First-principles data

At the PBE level, Cu4InAu3Sn4 in P4mm, no. 99 shows a DOS within ~0.4 eV of E_F of 0.331 states/eV per atom.
According to PBE, BaSi6 in Cmcm, no. 63 has a DOS within ~0.4 eV of E_F of 0.314 states/eV per atom.
According to GFN1-xTB (tight binding), ordered Sn0.125Ge0.625Si0.25 in P3m1, no. 156 (P3m1 site ordering, fraction of unlike pairs = 40%) has a DOS within ~0.4 eV of E_F of 0.127 states/eV per atom and an energy relative to the P3m1 ordering with 20% unlike pairs of 3.808 meV per atom.
According to WC, ordered Sn0.5Si2.5Ge2C in Pm, no. 6 (biaxially strained by -1.5% in the (001) plane) has a DOS within ~0.4 eV of E_F of 0.202 states/eV per atom.
At the PBEsol level, Cu2CdSnO4 in P312, no. 149 shows a DOS within ~0.4 eV of E_F of 0.170 states/eV per atom.
At the PBE level, cubic antiperovskite Mn3ZnC (nonmagnetic calculation) shows a DOS within ~0.4 eV of E_F of 1.630 states/eV per atom and an energy difference ΔE with respect to the ferromagnetically initialised state of 233.3 meV per Mn atom.
According to vdW-DF-cx, NbTi3O8 in P2/m (+1% biaxial strain in the (010) plane) (remark: doubtful) has a DOS within ~0.4 eV of E_F of 0.299 states/eV per atom.
According to PBE+D3(BJ), TiMoS2Se2 in P3m1 has a DOS within ~0.4 eV of E_F of 0.262 states/eV per atom.